Calculated properties

A substitutional manganese impurity at the titanium site (site 1 of 2) in Ti4ZnInO2 (P-6m2) (site fraction 1/16) was studied in PBEsol, where its density of states within about 0.4 eV of the Fermi energy equals 0.640 states/eV per atom, its spin polarization near the Fermi level equals -1.08 %, its total spin moment per cell equals 3.481 Bohr magnetons and its maximum spin magnetic moment on a single atom equals 3.312 Bohr magnetons. A neutral tantalum-on-platinum antisite in TaSn2Pt2Se10 (P-3m1) (supercell size: 45 atoms) was studied in rev-vdW-DF2, where its density of states within about 0.4 eV of the Fermi energy equals 0.278 states/eV per atom. A neutral aluminum-site vacancy in VCr2AlB4 (Pmmm) (supercell size: 32 atoms) was studied in HSE06, where its density of states within about 0.4 eV of the Fermi energy equals 0.341 states/eV per atom. Within HSE06, a substitutional yttrium impurity at the niobium site in delta′-niobium(III) nitride (P63/mmc) (site fraction 1/18) is found to have a density of states within about 0.4 eV of the Fermi energy of 0.215 states/eV per atom. A substitutional yttrium impurity at the lanthanum site in La2ScPd4Sb3 (C222) (site fraction 1/6) was studied in PBEsol, where its density of states within about 0.4 eV of the Fermi energy equals 0.514 states/eV per atom. A substitutional cadmium impurity at the aluminum site (next to 2 Ag and 10 Al) in Ag5Al6 (C2/m) (site fraction 1/18) was studied in PBEsol, where its density of states within about 0.4 eV of the Fermi energy equals 0.305 states/eV per atom. Within rev-vdW-DF2, Ti2RuAu (P4/mmm) is found to have a density of states within about 0.4 eV of the Fermi energy of 0.982 states/eV per atom. Within HISS, a neutral copper-site vacancy (4-fold site) in La2AgCu3As4 (P-4m2) (supercell size: 30 atoms) is found to have a density of states within about 0.4 eV of the Fermi energy of 0.122 states/eV per atom.